Simulation summary

BeZn₃Se₄ (I4̄2m, tetragonal) (temperature: 300) was studied in r2SCAN, where its r2SCAN Boltzmann-transport lattice thermal conductivity κl along the best-conducting direction at 300 K equals 15.45 W/(m·K), its r2SCAN-BTE orientationally averaged lattice thermal conductivity at 300 K in the isotopically pure limit equals 16.21 W/(m·K), its 4-phonon to total scattering rate ratio for heat-carrying modes (phonon BTE, r2SCAN, 300 K) equals 12.9 %, its cutoff MFP giving half of the total lattice thermal conductivity at 300 K by the BTE with the r2SCAN meta-GGA equals 159.7 nm, its lattice thermal conductivity κa at 300 K from r2SCAN BTE calculations equals 15.45 W/(m·K) and its r2SCAN lattice thermal conductivity κL in the b direction at 300 K from the phonon Boltzmann equation equals 15.45 W/(m·K).
Cs₄Si₄Te₃Se₇ (P2₁3, cubic) (temperature: 300) was studied in r²SCAN+rVV10, where its r2SCAN Boltzmann-transport lattice thermal conductivity κl along the best-conducting direction at 300 K equals 0.19 W/(m·K), its r2SCAN-BTE orientationally averaged lattice thermal conductivity at 300 K in the isotopically pure limit equals 0.19 W/(m·K), its 4-phonon to total scattering rate ratio for heat-carrying modes (phonon BTE, r2SCAN, 300 K) equals 14.3 %, its cutoff MFP giving half of the total lattice thermal conductivity at 300 K by the BTE with the r2SCAN meta-GGA equals 6.3 nm, its lattice thermal conductivity κa at 300 K from r2SCAN BTE calculations equals 0.19 W/(m·K) and its r2SCAN lattice thermal conductivity κL in the b direction at 300 K from the phonon Boltzmann equation equals 0.19 W/(m·K).
TaAgLi₂Te₄ (P4̄2m, tetragonal) (temperature: 300) was studied in r2SCAN, where its r2SCAN Boltzmann-transport lattice thermal conductivity κl along the best-conducting direction at 300 K equals 2.89 W/(m·K), its r2SCAN-BTE orientationally averaged lattice thermal conductivity at 300 K in the isotopically pure limit equals 1.86 W/(m·K), its 4ph share of heat-carrying phonon scattering at T = 300 K in r2SCAN equals 40 %, its cutoff MFP giving half of the total lattice thermal conductivity at 300 K by the BTE with the r2SCAN meta-GGA equals 68.7 nm, its lattice thermal conductivity κa at 300 K from r2SCAN BTE calculations equals 1.32 W/(m·K) and its r2SCAN lattice thermal conductivity κL in the b direction at 300 K from the phonon Boltzmann equation equals 1.32 W/(m·K).
AlB₃N₄ (P4̄3m, cubic) (temperature: 300) was studied in r2SCAN, where its r2SCAN Boltzmann-transport lattice thermal conductivity κl along the best-conducting direction at 300 K equals 127.16 W/(m·K), its r2SCAN-BTE orientationally averaged lattice thermal conductivity at 300 K in the isotopically pure limit equals 134.45 W/(m·K), its 4-phonon to total scattering rate ratio for heat-carrying modes (phonon BTE, r2SCAN, 300 K) equals 1.4 %, its cutoff MFP giving half of the total lattice thermal conductivity at 300 K by the BTE with the r2SCAN meta-GGA equals 108.7 nm, its lattice thermal conductivity κa at 300 K from r2SCAN BTE calculations equals 127.16 W/(m·K) and its r2SCAN lattice thermal conductivity κL in the b direction at 300 K from the phonon Boltzmann equation equals 127.16 W/(m·K).
Within r²SCAN+rVV10, GaAg₂Rb₂CsS₄ (P2₁/c, monoclinic) (temperature: 300) is found to have a r2SCAN Boltzmann-transport lattice thermal conductivity κl along the best-conducting direction at 300 K of 0.32 W/(m·K), a r2SCAN-BTE orientationally averaged lattice thermal conductivity at 300 K in the isotopically pure limit of 0.28 W/(m·K), a 4-phonon to total scattering rate ratio for heat-carrying modes (phonon BTE, r2SCAN, 300 K) of 24.9 %, a cutoff MFP giving half of the total lattice thermal conductivity at 300 K by the BTE with the r2SCAN meta-GGA of 1.2 nm, a lattice thermal conductivity κa at 300 K from r2SCAN BTE calculations of 0.30 W/(m·K) and a r2SCAN lattice thermal conductivity κL in the b direction at 300 K from the phonon Boltzmann equation of 0.32 W/(m·K).
Se₁₁S (P2, monoclinic) (temperature: 300) was studied in r²SCAN+rVV10, where its r2SCAN Boltzmann-transport lattice thermal conductivity κl along the best-conducting direction at 300 K equals 3.16 W/(m·K), its r2SCAN-BTE orientationally averaged lattice thermal conductivity at 300 K in the isotopically pure limit equals 1.52 W/(m·K), its 4-phonon to total scattering rate ratio for heat-carrying modes (phonon BTE, r2SCAN, 300 K) equals 12.0 %, its cutoff MFP giving half of the total lattice thermal conductivity at 300 K by the BTE with the r2SCAN meta-GGA equals 9.6 nm, its lattice thermal conductivity κa at 300 K from r2SCAN BTE calculations equals 0.70 W/(m·K) and its r2SCAN lattice thermal conductivity κL in the b direction at 300 K from the phonon Boltzmann equation equals 0.64 W/(m·K).
Be4SeO7 (P63mc) (temperature: 300) was studied in r2SCAN, where its r2SCAN Boltzmann-transport lattice thermal conductivity κl along the best-conducting direction at 300 K equals 51.80 W/(m·K), its r2SCAN-BTE orientationally averaged lattice thermal conductivity at 300 K in the isotopically pure limit equals 50.78 W/(m·K), its 4-phonon to total scattering rate ratio for heat-carrying modes (phonon BTE, r2SCAN, 300 K) equals 2.7 %, its cutoff MFP giving half of the total lattice thermal conductivity at 300 K by the BTE with the r2SCAN meta-GGA equals 170.0 nm, its lattice thermal conductivity κa at 300 K from r2SCAN BTE calculations equals 51.80 W/(m·K) and its r2SCAN lattice thermal conductivity κL in the b direction at 300 K from the phonon Boltzmann equation equals 51.80 W/(m·K).
delafossite YCuO2 (R-3m) (temperature: 300) was studied in r2SCAN, where its r2SCAN Boltzmann-transport lattice thermal conductivity κl along the best-conducting direction at 300 K equals 23.56 W/(m·K), its r2SCAN-BTE orientationally averaged lattice thermal conductivity at 300 K in the isotopically pure limit equals 20.50 W/(m·K), its 4-phonon to total scattering rate ratio for heat-carrying modes (phonon BTE, r2SCAN, 300 K) equals 16.2 %, its cutoff MFP giving half of the total lattice thermal conductivity at 300 K by the BTE with the r2SCAN meta-GGA equals 130.1 nm, its lattice thermal conductivity κa at 300 K from r2SCAN BTE calculations equals 18.50 W/(m·K) and its r2SCAN lattice thermal conductivity κL in the b direction at 300 K from the phonon Boltzmann equation equals 18.50 W/(m·K).